Calculated properties

Crystal; Space group; Theory; Result
tantalum molybdenum carbide (Ta3Mo3C4); P4mm; PBEsol; wavenumber of the lowest-lying optical phonon at the Brillouin zone centre (negative if imaginary) 71.40 cm-1
intermetallic La2Rh2Au; P4/mbm; PBEsol; wavenumber of the lowest-lying optical phonon at the Brillouin zone centre (negative if imaginary) -57.07 cm-1
SnTa4C2As; P-6m2; PBEsol; wavenumber of the lowest-lying optical phonon at the Brillouin zone centre (negative if imaginary) 70.67 cm-1
KHI2; I4/mcm; PBEsol; "wavenumber of the lowest-lying optical phonon at the Brillouin zone centre (negative if imaginary) 26.28 cm-1; average high-frequency dielectric constant 3.689; zero-frequency electronic refractive index (directional average) 1.921; birefringence Δn (n_e − n_o) -0.311"
intermetallic Ag5Cu3; R3m; PBEsol; wavenumber of the lowest-lying optical phonon at the Brillouin zone centre (negative if imaginary) 33.74 cm-1
titanium copper germanide (Ti3Cu4Ge2); P-62m; PBEsol; wavenumber of the lowest-lying optical phonon at the Brillouin zone centre (negative if imaginary) 98.35 cm-1
ScPd7Ga2; I4/mmm; PET-OMAD-S (machine-learned potential); wavenumber of the lowest-lying optical phonon at the Brillouin zone centre (negative if imaginary) 72.48 cm-1
intermetallic ZrPd6Au2; C2/m; EAM (force field); wavenumber of the lowest-lying optical phonon at the Brillouin zone centre (negative if imaginary) 57.44 cm-1